{"compound": "α-cristobalite SiO2(101) surface with 4.9 single silanol groups per nm²", "system": "N atom (in a molecule with no bond to the surface; bonded to 3 H; accepting an H bond from O, donating an H bond to O) of intact adsorbed NH3, adsorbed at a surface density of 0.61 × 10¹⁴ per cm²", "method": "HSE06 ΔSCF on r2SCAN+rVV10 geometries", "remark": "its lab check passed, but had no case like this", "N 1s core ionization energy (relative to the vacuum level of the surface with no adsorbate, calibrated using one experimental peak) [eV]": 405.85}
{"compound": "InGaZnO4 (amorphous)", "system": "H atom (neighbours Ga at 1.53 Å (which has 3 O), In at 2.28 Å (4 O); nearest O at 2.52 and 2.67 Å) at an O vacancy holding one H (charge -1; as H on metal; the missing O was bonded to 1 In, 1 Ga and 1 Zn; nearest metals In at 1.9 Å, Ga at 2.1 Å, Zn at 2.1 Å, Ga at 2.8 Å and Ga at 3.2 Å)", "method": "LAK on r2SCAN geometries", "remark": "such values missed their lab check, which had only other elements; a learned potential made the glass; it may ionize in a larger cell; metals trap two of the electrons, and in HSE06 such forms are almost never as stable as charge +1", "C_Q(²H) [MHz]": 0.090, "EFG tensor asymmetry": 0.02}
{"compound": "amorphous In2O3", "system": "O atom (of a hydroxyl; neighbours In at 2.23 Å (which has 6 O), In at 2.28 Å (6 O), In at 2.38 Å (6 O), In at 2.58 Å (6 O); H at 0.970 Å; 0.97 Å from the defect) at interstitial H (charge +1; as a hydroxyl; nearest metals In at 2.5 Å, In at 2.5 Å, In at 2.6 Å, In at 2.7 Å and In at 2.8 Å)", "method": "LAK with a full core hole on r2SCAN geometries", "remark": "such values missed their lab check; a learned potential made the glass", "defect-induced shift of the same atom's O K-edge onset [eV]": 2.35, "O K-edge absorption centroid shift relative to the same atom without the defect [eV]": 1.11}
{"compound": "nickel monoaluminide", "space_group": "Pm-3m, no. 221", "system": "(5 5 -1)-oriented surface, off-axis (110), non-reconstructed, step termination of second-lowest PBEsol energy at midpoint μ, min. coordination 7 at Ni, Al deficiency of 0.5 atoms/period after accounting for bulk and terraces", "method": "RPBE on rescaled PBEsol geometries", "remark": "not checked against measurements", "vacuum work function [eV]": 4.55}
{"compound": "CH3C(CH2)C(CH3)CH3 adsorbed on Ru(10-11)", "method": "rev-vdW-DF2", "nearest-neighbour C_ads–Ru_surf distance [Å]": 2.14, "longest C–C bond in the adsorbed species [Å]": 1.52}
{"compound": "amorphous HfO2 with 6.7×10¹⁴ OH/cm²", "system": "reaction O-H* + HfCp(OMe)3 → O-Hf(OMe)3* + CpH (HfCp(OMe)3 = (cyclopentadienyl)trimethoxohafnium) at a full inhibitor layer of bis(dimethylamino)dimethylsilane (bound by SiMe2(NMe2)2 + H* → SiC4H12N* + C2H7N; 1.7 per nm²), less one molecule per cell,, 1.19 nm² surface unit cell", "method": "r2SCAN+rVV10", "remark": "not checked against measurements; a higher saddle may lie on the way; one patch of a glass that a learned potential made", "TS energy relative to separated reactants [eV]": -0.70, "activation energy from the adsorbed state [eV]": 1.34, "TS energy on the inhibited surface relative to that on the uninhibited surface, each at its best site [eV]": 0.96}
{"compound": "silicon-I", "system": "pair made of the sodium interstitial and a substitutional platinum atom, overall spin moment 1 μB when the defect charge is +2, 0 μB when it is +1", "method": "DD-r2SCAN", "remark": "the spin is unsure; the pair isn't bound at some charges; such values missed their lab check", "vertical emission energy for radiative capture of an electron by the defect in charge state +2 [eV]": 0.98, "optical ionization energy (vertical) for hole detrapping from charge +2 [eV]": 0.17}
{"compound": "clean InAs(001)-c(4×4)β", "system": "reaction 2 As (top layer) → As2(g) + a dimer vacancy (desorption of a group V dimer) at the two atoms of one dimer (bare As and bare As), the dimer is the middle one of its block, 1.48 nm² cell", "method": "HSE06-D3(BJ)//r2SCAN+rVV10", "remark": "not checked against measurements; for the first to leave a perfect terrace; no saddle was found", "ΔE‡ [eV]": 4.20}
{"compound": "C at the asymmetric 33.6° grain boundary (-2 -13 5)/(-3 -3 2) (Σ33) in bcc Mo", "system": "lowest arrangement found, 1.43 solute atoms per nm²", "method": "RPBE", "remark": "not checked against measurements", "E_seg relative to the most stable site in bulk Mo, averaged per solute atom (negative if bound) [eV]": -2.16}